DFT results

Formula; Symmetry; System; Functional; Electron affinity [eV]
AgScTe₂; No. 113; (0 0 1) face, 4.6 Å thin film; DFT-PBEsol; 4.0